bond scission of adsorbed RuO(C6H6) that gives Ru(C6H6)* and O* on ruthenium (10-15) by rev-vdW-DF2 (remark: this method puts whole depositions too far uphill; a bond is so stretched that an adsorbate may be little more than its pieces) => Δ_rE for separately adsorbed species -0.56 eV
(10-10)-oriented GaN with one Ga–NH2 bond per surface Ga and one N–H bond per surface N, etch step *Ga + *NH2 + HBr(g) → *Ga-Br + NH3(g) (HBr turning NH2 into NH3), cell area 0.99 nm² by RPBE//r2SCAN+rVV10 (remark: not checked against measurements) => ΔE (separated reactants → separated products) -0.94 eV, E(separated products) − E(separated reactants) at the best site found -1.09 eV